First-principles data

HSE06 with spin-orbit coupling where it matters, over all directions run on tetragonal CuTeBr [P4₁22], carriers: electrons finished: electron effective mass m* = 0.59 m0
HSE06 with spin-orbit coupling where it matters, over all directions run on tetragonal Ba₃MgCd₅As₆ [I-4m2], carriers: both finished: electron effective mass m* = 0.31 m0
HSE06 with spin-orbit coupling where it matters run on cubic Tl₂TeCl₆ [Fm-3m] finished: electron effective mass m* = 0.61 m0
r2SCAN meta-GGA run on hexagonal HfAs₂O₇ [P6₃/m] finished: electron effective mass m* = 0.64 m0
HSE06 with spin-orbit coupling where it matters, over all directions run on orthorhombic GeAsSe [Pnna], carriers: electrons finished: electron effective mass m* = 0.50 m0
HSE06 with spin-orbit coupling where it matters, over all directions run on cubic SrCdO₂ [Fd-3m] finished: electron effective mass m* = 0.30 m0
HSE06 with spin-orbit coupling where it matters run on rhombohedral HgSnF₆ [R-3] finished: electron effective mass m* = 0.53 m0
r2SCAN+rVV10, without spin-orbit coupling run on tetragonal PbLa₂S₄ [I-42d] finished: electron effective mass m* = 0.67 m0
HSE06 with spin-orbit coupling where it matters, over all directions run on In3AsS3 [Cm] finished: electron effective mass m* = 0.16 m0
r2SCAN, without spin-orbit coupling, over all directions run on tetragonal SrBr₂ [P4/n] finished: electron effective mass m* = 0.33 m0
HSE06 with spin-orbit coupling where it matters, over all directions run on Ge6As2P6Se3 [P31m], carriers: electrons finished: electron effective mass m* = 0.41 m0
HSE06 with spin-orbit coupling where it matters, over all directions run on Hf3OS5 [Cm], carriers: electrons finished: electron effective mass m* = 0.68 m0